PbMnI4 (C2/m) | r2SCAN+U+rVV10 | iodine 5p band centre (filled states only, valence band top at zero): -1.91 eV
Ca2MnPd3Sb4 (P-4m2) | r2SCAN | plasma frequency: 3.77 eV | Fermi velocity vF (rms): 6.04 ×10⁵ m/s | interconnect figure of merit ρλ: 23.8 ×10⁻¹⁶ Ω m² | smallest intraband plasma frequency: 2.23 eV | largest principal value of ωp: 4.34 eV | resistivity–mean free path product along the best axis: 18.5 ×10⁻¹⁶ Ω m²
La14ZnIn (P4/mmm) | r2SCAN | bulk elastic modulus: 27 GPa
PtSbAs (P2_1/c) | r2SCAN | absorption cross section per unit volume of a small sphere in water from 400 to 700 nm: 7.8 μm²/μm³ | absorption cross section per unit volume of a small sphere in water from 700 to 1350 nm: 2.1 μm²/μm³
La7Pd2S2 (Imm2) | r2SCAN | formation energy: -1.08 eV/atom
Y3Rh4Ge4 (Immm) | r2SCAN | atomic volume: 18.8 Å³/atom
Bi2MgSnO6 (P2_1/c) | r2SCAN shifted to the HSE06 gap | static refractive index n(0): 2.31 | ion-clamped dielectric constant: 5.34 | refractive index at a wavelength of 589 nm: 2.40 | birefringence Δn at long wavelengths: 0.049 | double refraction for 589 nm light: 0.054 | Abbe number: 20
K2MoCl2F4 (C2/m) | r2SCAN+U shifted to the HSE06 gap | refractive index n at 22° from [100] (λ = 589 nm): 1.51 | refractive index for 589 nm light polarised parallel to the b-axis: 1.51 | n(589 nm) at 42° from c: 1.63